{"formula": "NiRhH", "sg": "P3m1", "xc": "r²SCAN", "density [g/cm³]": 10.00, "cohesive energy [eV/atom]": 4.08, "states at Fermi level [per eV per atom]": 0.707}
{"formula": "NdRu2Si2", "sg": "I4/mmm", "xc": "PBE", "density [g/cm³]": 7.66, "energy above competing phases [meV/atom]": -149, "states at Fermi level [per eV per atom]": 0.47}
{"formula": "Ta3I6Br", "sg": "I4/m", "xc": "r2SCAN+rVV10", "density [g/cm³]": 6.97, "energy above competing phases [meV/atom]": 45, "cohesive energy [eV/atom]": 4.09}
{"formula": "CeCr2Si2C", "sg": "P4/mmm", "xc": "r²SCAN", "density [g/cm³]": 6.06, "energy above competing phases [meV/atom]": -39, "cohesive energy [eV/atom]": 5.09, "states at Fermi level [per eV per atom]": 0.75}
{"formula": "Fe5O3Br9", "sg": "Cm", "xc": "r2SCAN+U+rVV10", "density [g/cm³]": 3.61, "energy above competing phases [meV/atom]": 157}
{"formula": "MnScF6", "sg": "C2/c", "xc": "r2SCAN+U", "density [g/cm³]": 3.25, "energy above competing phases [meV/atom]": 20}
{"formula": "Ca2CoO2Br2", "sg": "P3m1", "xc": "r2SCAN+U+rVV10", "density [g/cm³]": 4.07, "energy above competing phases [meV/atom]": 185}
{"formula": "SmZnThN3", "sg": "R3m", "xc": "r²SCAN", "density [g/cm³]": 7.70, "energy above competing phases [meV/atom]": 31}
{"formula": "NbSiSb", "sg": "P4/nmm", "xc": "r²SCAN", "density [g/cm³]": 7.35, "energy above competing phases [meV/atom]": -28, "cohesive energy [eV/atom]": 5.01, "states at Fermi level [per eV per atom]": 0.16}
{"formula": "CrTiF6", "sg": "R-3", "xc": "r2SCAN+rVV10", "density [g/cm³]": 3.72, "energy above competing phases [meV/atom]": -5, "cohesive energy [eV/atom]": 5.15}
{"formula": "Na2AgF4", "sg": "P21/c", "xc": "r²SCAN", "density [g/cm³]": 3.75, "cohesive energy [eV/atom]": 3.47}
{"formula": "KAgLa2Se4", "sg": "R-3m", "xc": "r²SCAN", "density [g/cm³]": 5.26, "energy above competing phases [meV/atom]": 39, "cohesive energy [eV/atom]": 4.49}